First-principles data

- MgCd2Hg2S5 in I-4m2, no. 119: OFR2 CBM effective mass 0.11 m₀